DFT results

1. Cd4HgZnTe6 in Cm, at 4 gigapascals: PET-MAD-S 1.6 (machine-learned potential) V/N 31.3 Å3/atom
2. CoPtGeSi in P4mm: LAK V/N 13.9 Å3/atom